{"compound": "Ir2BaP2", "space_group": "I4/mmm", "method": "r2SCAN", "bulk modulus B [GPa]": 110}